formula  space group  case  theory  remark  work function φ [eV]
NbPdZn2  P4/mmm  (110) surface, 8.1 Å film  DFT-PBEsol  -  4.47
AgBaCuSb₂  -  thin (100)-oriented layer, ≈7-Å-thick layer with the outermost Cu substituted by Au, indices in the ordered crystal's lattice basis  DFT-HSE06  -  4.13
BiGaGe₂  -  thin (110)-oriented layer, with a thickness of about 8 Å  MS-B86bl  -  4.16
Ag₅Au  P4/mmm  (110) surface plane, 4.1 Å thick film  DFT-r2SCAN  doubtful  4.53
HfSnZr  P4/nmm  (100) surface plane, 8.2 Å thick film  N12  -  3.63
C₂Nb₃  R-3c  (0001) surface plane, 15.0 Å thick film  v2-sregTM  -  4.78
NbO₄V  Cmm2  (100) surface plane, 9.9 Å thick film  DFT-PBEsol  -  4.36
GeNi₅  Cmmm  (100) surface plane, 10.6 Å thick film  DFT-PBEsol  -  4.98
HfMg₂Zn₃  P4/mmm  (101) surface plane, 12.0 Å thick film  rev-vdW-DF2  -  4.15
Au₂CaCuIn₃Y₂  Amm2  (110) surface plane, 7.1 Å thick film  SOGGA  -  3.29
CrV₈  I4/mmm  (101) surface plane, 11.1 Å thick film  DFT-HSE06  -  3.69
Mg₂NbPd₃  P4/mmm  (110) surface plane, 4.1 Å thick film  r2SCAN+D3(BJ)-ATM  -  4.09
AlAu₂Ti  -  thin (110)-oriented layer, about 9 Å thick, with gallium in place of the outermost aluminum  DFT-PBEsol  -  4.45
Be2Ru  P63/mmc  (10-10) surface, 7.5 Å film  DFT (LDA)  -  4.89
Sc2ZrNiAu2Al3  Amm2  (010) surface, 12.5 Å film  DFT-PBEsol  -  3.85
Nb2O2F3  C2/c  (001) surface, 13.4 Å film  DFT-HSE06  -  4.07
LaSb  -  (110) film, about 15 Å thick, with Y for the outermost La  DFT-HSE06  doubtful  3.86
Co₂Nb₂Rh  P4/mbm  (100) surface plane, 10.1 Å thick film  DFT-HSE06  -  4.01
GaInN₂Sc₄  P-6m2  (11-20) surface plane, 8.0 Å thick film  DFT-r2SCAN  -  2.91
Ir₄Rh₅  I4/mmm  (110) surface plane, 11.4 Å thick film  DFT-HSE06  -  5.58
ordered MoSi₀.₅Ge₁.₅  Cm  (010) surface plane, 6.5 Å thick film  DFT-HSE06  -  4.64
CaPdBi  -  (110) film, about 7 Å thick, with La for the outermost Ca  WC  -  3.59
AgBa₂Si  R3m  (11-20) surface plane, 4.6 Å thick film  r2SCAN+SOC  -  2.44
CuNiRu₂  P4/mmm  (110) surface plane, 7.2 Å thick film  DFT-HSE06  -  4.70
PdZn₃  I4/mmm  (100) surface plane, 7.5 Å thick film  DFT-PBEsol  -  4.41
PdAuAg  C2  (100) surface, 9.2 Å film  BEEF-vdW  -  5.10
BaGe₂PdSi  I4mm  (100) surface plane, 9.0 Å thick film  DFT (LDA)  -  3.85
CoMo₅Nb₆  Immm  (001) surface plane, 20.2 Å thick film  DFT-HSE06  -  4.67
Al₅CoCuPt  P4mm  (110) surface plane, 4.0 Å thick film  r2SCAN+rVV10  -  4.58
BiCo₂O₆  P-31m  (11-20) surface plane, 7.3 Å thick film  DFT-r2SCAN  -  6.69
titanium digermanide  -  thin (0001)-oriented layer, with a thickness of about 11 Å  HSE12s  -  4.07
Sr2CaAu  Pnma  (010) surface, 5.2 Å film  r2SCAN+SOC  -  2.39